Calculations on tetragonal Fe4Co3 (I4/mmm, #139) with PET-OMat-S (machine-learned potential) yield a minimum optical phonon frequency ω_min at the Γ point (imaginary modes negative) of 123.8 cm⁻¹.